Computed values

PBEsol predicts that orthorhombic ordered AgGe0.5Si0.5Te2 in Fmm2, #42 has a density of states within about 0.2 eV of the Fermi level of 0.060 states/eV per atom.

r2SCAN predicts that Ba2ZnCd in Imm2 has a formation energy of -0.2 eV per atom.